Simulation summary

Within DFT-r2SCAN, trigonal B<sub>10</sub>HOs<sub>6</sub>Ru<sub>2</sub> in #164 is found to have a volume of 9 Å³/atom.